Simulation summary

With hybrid DFT (HSE06), we obtain for a (001)-oriented slab of TiZnBi (thickness ≈ 14 Å, indexed as {001} in the underlying tetragonal cell) a D(E) averaged from about 0.2 eV below to about 0.2 eV above E_F of 0.436 states/eV per atom.

With hybrid DFT (HSE06), we obtain for a Zr3C(11-20) slab in R-3m, No. 166 (6.5 Å thick) a D(E) averaged from about 0.2 eV below to about 0.2 eV above E_F of 0.787 states/eV per atom.

Calculations on a CaMg2Rh(010) slab in Pnma, No. 62 (3.9 Å thick) with HISS yield a D(E) averaged from about 0.2 eV below to about 0.2 eV above E_F of 0.351 states/eV per atom.

With DFT (LDA), we obtain for a Nb2W(001) slab in I4/mmm, No. 139 (4.9 Å thick) (remark: doubtful) a D(E) averaged from about 0.2 eV below to about 0.2 eV above E_F of 1.128 states/eV per atom.

Calculations on a Ca2VIr3(10-10) slab in P6_3/mmc, No. 194 (14.2 Å thick) with HSE12 yield a D(E) averaged from about 0.2 eV below to about 0.2 eV above E_F of 0.397 states/eV per atom.

Calculations on a TiPSe(100) slab in Immm, No. 71 (10.0 Å thick) with DFT-PBEsol yield a D(E) averaged from about 0.2 eV below to about 0.2 eV above E_F of 0.417 states/eV per atom.

Calculations on NiCuSn2 in P-3m1, No. 164 with hybrid DFT (HSE06) yield a D(E) averaged from about 0.2 eV below to about 0.2 eV above E_F of 0.293 states/eV per atom and a Fermi velocity averaged over the Fermi surface of 11.61 10⁵ m/s.

With hybrid DFT (HSE06), we obtain for a UB12(001) slab in Fm-3m, No. 225 (11.1 Å thick) a D(E) averaged from about 0.2 eV below to about 0.2 eV above E_F of 0.177 states/eV per atom.

Calculations on Ta2Mo3 in R-3m, No. 166 with HSE12s yield a D(E) averaged from about 0.2 eV below to about 0.2 eV above E_F of 0.382 states/eV per atom.

With TM, we obtain for HfZrGa2 in I4_1md, No. 109 a D(E) averaged from about 0.2 eV below to about 0.2 eV above E_F of 0.492 states/eV per atom.

With r2SCAN+D3(BJ), we obtain for Ag4Al3 in Cm, No. 8 a D(E) averaged from about 0.2 eV below to about 0.2 eV above E_F of 0.282 states/eV per atom.

With vdW-DF3-opt1, we obtain for Mg4Y5Zn in P4/mmm, No. 123 a D(E) averaged from about 0.2 eV below to about 0.2 eV above E_F of 1.278 states/eV per atom.